According to PBEsol, a two-dimensional crystal of CaCl2 (-3% uniaxial strain in its plane, at right angles to a shortest lattice vector) has an ionisation energy of 8.22 eV.
At the PBEsol level, a two-dimensional crystal of Hf2N2IBr (remark: doubtful) shows an ionisation energy of 5.30 eV.
According to PBE, a two-dimensional crystal of CdCoBr4 (+1% biaxial strain in its plane) has an ionisation energy of 6.27 eV.
According to optB88-vdW, a two-dimensional crystal of Sc2SeTe2 (+1% uniaxial strain in its plane, at right angles to a shortest lattice vector) (remark: doubtful) has an ionisation energy of 5.18 eV.
According to PBE, a two-dimensional crystal of InGaS2 (on the lattice of InGaSe2) (remark: doubtful) has an ionisation energy of 6.13 eV.
According to PBEsol, a two-dimensional crystal of PbSeO3 has an ionisation energy of 6.33 eV.
According to r2SCAN, a sheet of H2MnO2 (-1% biaxial strain in its plane) has an ionisation energy of 2.06 eV.
At the RPBE level, a two-dimensional crystal of WMoS4 (+1.5% biaxial strain in its plane) shows an ionisation energy of 5.51 eV.
According to HSE06@PBE, a two-dimensional crystal of MoW3S2Se6 (+3% biaxial strain in its plane) (remark: doubtful) has an ionisation energy of 5.32 eV.
According to PBE, a two-dimensional crystal of WS2 (+1% biaxial strain in its plane) has an ionisation energy of 5.68 eV.
At the PBE+D3(BJ) level, a two-dimensional crystal of AsI3 shows an ionisation energy of 6.20 eV.
At the PBE+D3(BJ) level, a sheet of GeSSe (+2% biaxial strain in its plane) (remark: doubtful) shows an ionisation energy of 6.16 eV.